Within r2SCAN, a Ga atom (with a share of the trapped electrons; neighbours O at 1.94, 1.95 and 1.97 Å; nearest metal Zn at 2.44 Å; 1.47 Å from the defect) at an O vacancy holding one H (charge -1; as H on metal; the missing O was bonded to 3 In and 1 Ga; nearest metals Ga at 1.5 Å, Zn at 1.9 Å, Ga at 2.2 Å, Zn at 3.2 Å and Ga at 3.3 Å) in amorphous InGaZnO₄ (remark: such values missed their lab check; a learned potential made the glass; metals trap two of the electrons, and in HSE06 such forms are almost never as stable as charge +1; the sign means little, as η is near 1) is found to have a nuclear quadrupole coupling constant C_Q of ⁷¹Ga of 15.6 MHz and a η (EFG) of 0.88.